First-principles data

| crystal | symmetry | method | compression modulus [GPa] |
|---|---|---|---|
| LiNd2I3 | I4/mmm | r2SCAN | 21 |
| AgPd7O12 | P2/m | r2SCAN | 194 |
| intermetallic LaNiZn | No. 12 | r2SCAN | 61 |
| LiAlCr2V2O8 | No. 20 | r2SCAN+U | 172 |
| Cs2PtHfTe4 | P2/m | r2SCAN | 23 |
| Ru3BiSb5 | Pmn21 | r2SCAN+rVV10 | 127 |
| ZnAl2SiN4 | Pmn21 | r2SCAN | 212 |
| yttrium tantalum oxide Y5Ta2O12 | No. 12 | r2SCAN+rVV10 | 168 |
| ZnCr4TeS7 | R3m | r2SCAN | 67 |
| intermetallic Pt2ZnAl | No. 139 | r2SCAN | 205 |
| Li2Ba2Mg2Al2GeSiN8 | C2 | r2SCAN | 115 |
| iron palladium (FePd) | No. 10 | r2SCAN | 175 |